Calculated properties

When gaseous GaCl2(NEtMe) (name: dichloro(ethylmethylamido)gallium) is calculated with CCSD(T)//ωB97X-D3(BJ), the vertical ionization energy is 8.83 eV.

When gaseous AlMe2(hmds) (name: (bis(trimethylsilyl)amido)dimethylaluminium) is calculated with PBE0-D3(BJ)//ωB97X-D3(BJ), the vertical ionization energy is 8.06 eV.

We ran r²SCAN-D4//ωB97X-D3(BJ) on gaseous GeF(hmds) (name: (bis(trimethylsilyl)amido)fluorogermanium) (remark: not checked against measurements) and found that its vertical ionization energy is 8.65 eV, its adiabatic ionization energy is 8.12 eV, its vertical electron affinity is 0.36 eV, its adiabatic electron affinity is 0.79 eV and its anion vertical detachment energy is 1.32 eV.

When gaseous CoFCl(tmeda) (name: chlorofluoro(tetramethylethylenediamine)cobalt) is calculated with PBE0-D3(BJ)//ωB97X-D3(BJ) (remark: not checked against measurements), the vertical ionization energy is 7.67 eV, the adiabatic ionization energy is 7.37 eV, the adiabatic electron affinity (the anion is in loosely held pieces) is 0.24 eV and the anion vertical detachment energy (the anion is in loosely held pieces) is 2.44 eV.

When gaseous PH(NEt2)2 (name: bis(diethylamino)phosphine) is calculated with r²SCAN-D4//ωB97X-D3(BJ) (remark: not checked against measurements), the vertical ionization energy is 7.30 eV and the adiabatic ionization energy is 6.75 eV.

When gaseous BH(iPr)2 (name: diisopropylborane) is calculated with ωB97M-V//ωB97X-D3(BJ), the vertical ionization energy is 9.94 eV and the adiabatic ionization energy is 9.04 eV.

When gaseous Ni(dmae)2 (name: bis(2-dimethylaminoethoxo)nickel) is calculated with ωB97M-V//ωB97X-D3(BJ) (remark: not checked against measurements), the vertical ionization energy is 6.72 eV, the adiabatic ionization energy is 6.46 eV, the adiabatic electron affinity is 0.11 eV and the anion vertical detachment energy is 0.54 eV.

We ran CCSD(T)//ωB97X-D3(BJ) on gaseous Ir(acac) (name: (acetylacetonato)iridium) (remark: not checked against measurements) and found that its vertical ionization energy is 7.04 eV and its adiabatic ionization energy is 7.02 eV.

We ran r²SCAN-D4//ωB97X-D3(BJ) on gaseous Ta(CH2SiMe3)Cl4 (name: tetrachloro(trimethylsilylmethyl)tantalum) (remark: not checked against measurements) and found that its vertical ionization energy is 9.65 eV, its vertical electron affinity is 1.74 eV, its adiabatic electron affinity is 2.01 eV and its anion vertical detachment energy is 2.27 eV.